Computed values

According to PBEsol, NbCu7 in Fm-3m (+1.6% biaxial strain in the (001) plane, other dimensions held) (remark: doubtful) has a density of states N(E) averaged over approximately E$_{F}$ ± 0.2 eV of 0.657 states/eV per atom and a largest atomic spin magnetic moment of 0.872 μ_B.
According to SCAN, cubic IrGe in F$\bar{4}$3m has a density of states N(E) averaged over approximately E$_{F}$ ± 0.2 eV of 0.411 states/eV per atom and an average Fermi velocity of 7.915 10⁵ m/s.
According to LAK, tetragonal Nb$_{4}$Cr in I4/m (with the lattice vectors of TaNb$_{4}$) has a density of states N(E) averaged over approximately E$_{F}$ ± 0.2 eV of 1.328 states/eV per atom.
According to optB88-vdW, cubic Pt$_{3}$Ta in Pm$\bar{3}$m (biaxial ε$_{∥}$ = +2%, (110) plane) has a density of states N(E) averaged over approximately E$_{F}$ ± 0.2 eV of 1.277 states/eV per atom and an average Fermi velocity of 2.459 10⁵ m/s.
At the r²SCAN level, D022 Ni$_{3}$Nb shows a density of states N(E) averaged over approximately E$_{F}$ ± 0.2 eV of 0.390 states/eV per atom and an average Fermi velocity of 4.265 10⁵ m/s.
At the PBEsol level, monoclinic CoZr$_{2}$Ge$_{2}$ in C2/m (at p = 20 GPa) shows a density of states N(E) averaged over approximately E$_{F}$ ± 0.2 eV of 0.525 states/eV per atom.
At the PBEsol level, tetragonal Ni$_{4}$PtPd$_{2}$Co in P4/mmm shows a density of states N(E) averaged over approximately E$_{F}$ ± 0.2 eV of 1.437 states/eV per atom, a spin polarization near the Fermi level of -69.73 %, a largest atomic spin magnetic moment of 1.911 μ_B, an orbital part of the moment on the most strongly magnetic element of 0.093 μ_B, a VRH shear modulus G of 95.32 GPa and a Hill Young's modulus E$_{H}$ of 250.7 GPa.
According to optB88-vdW, PdNi3 in I4/mmm has a density of states N(E) averaged over approximately E$_{F}$ ± 0.2 eV of 1.659 states/eV per atom, a spin polarization near the Fermi level of -78.94 % and a largest atomic spin magnetic moment of 0.689 μ_B.